First-principles data

Sc2CoNiGa10 intermetallic (space group P4/mmm), neutral scandium vacancy defect, 28-atom cell, μ_i = μ_i(pure element) / DFT (LDA) (remark: doubtful: it includes the strain energy of another functional's geometry) / defect formation enthalpy ΔH_f 2.80 eV
Na2NiFeF7 (space group Imma), neutral Kr interstitial, 44-atom cell / DFT-r2SCAN (remark: not the ground state) / computed widest gap in the density of states around E_F 0.772 eV / computed HOMO-LUMO gap 0.772 eV
Mo2Co3Pt4 intermetallic (space group C2/m) / DFT-PBEsol / calculated density 15.76 g/cm3 / mean nearest-neighbour distance 2.565 angstrom / length of lattice vector a 8.583 angstrom / unit-cell parameter b 3.765 angstrom / c-axis lattice parameter 7.958 angstrom / lattice angle β of the conventional cell 109.6 degrees
zinc telluride (space group P6422), carbon-for-zinc substitution, substituted fraction x = 1/12 / DFT (LDA) (remark: doubtful: it includes the strain energy of another functional's geometry) / substitutional energy 5.33 eV
W3Mo (space group C2/m), neutral W vacancy (site 3 of 3), 32-atom cell, Mo-rich / MACE-MPA-0 (machine-learned potential) / defect formation enthalpy ΔH_f 3.36 eV
lithium uranium nitride LiUN2 (space group I41/amd), (0 0 1) facet, t_film = 13.8 Å / DFT-r2SCAN / maximum local spin moment 1.131 μ_B
lead zinc selenide PbZnSe2 (space group P63mc), gallium-for-lead substitution, substituted fraction x = 1/8 / r²SCAN+rVV10 (remark: doubtful) / substitutional energy 0.70 eV
Hf2Pt9Bi (space group P4/mmm), neutral Pt vacancy (site 1 of 4), 24-atom cell, from the pure elements / DFT-PBEsol / defect formation enthalpy ΔH_f 0.47 eV